RbScTe2 (R-3m) by r2SCAN meta-GGA => relative total energy ΔE of the chalcopyrite structure 157 meV per atom
rhombohedral CaMgS2 (R-3m) by r2SCAN meta-GGA => relative total energy ΔE of the chalcopyrite structure 165 meV per atom
rhombohedral KScTe2 (R-3m) by r2SCAN meta-GGA => relative total energy ΔE of the chalcopyrite structure 187 meV per atom